Computed values

## rhombohedral ordered Ge1.5Si1.5N4 (space group R3, no. 146), ε_[0001] = -1.2%, uniaxial
DFT (PBEsol) results
remark: doubtful
direction-averaged hole mass m_h (harmonic mean): 1.364 m₀

## tetragonal LiInO2 (space group I4_1/amd, no. 141), under 5 GPa
rSCAN results
direction-averaged hole mass m_h (harmonic mean): 0.879 m₀

## Hg2BrI (space group I4mm), +2% biaxial strain in the (110) plane
DFT (PBEsol) results
direction-averaged hole mass m_h (harmonic mean): 0.644 m₀
energy relative to the unstrained structure: 5.106 meV/atom
avg. in-plane stress (+ = tension): 1.202 GPa

## C11Si (space group Cm)
DFT (PBEsol) results
direction-averaged hole mass m_h (harmonic mean): 0.488 m₀